First-principles data

| Compound | Space group | Functional | Unscreened plasma energy of free electrons [eV] | Least unscreened plasma energy over polarisations [eV] | Lowest plasmon [eV] | Plasmonic quality −ε1/ε2 at 633 nm | Sunlight absorbed by an opaque piece [%] | Daylight through a 10 nm film [%] |
|---|---|---|---|---|---|---|---|---|
| Mg2Cu3Zn | R-3m | r²SCAN | 7.60 | 7.31 | 12.24 | 1.5 | 23 | 34 |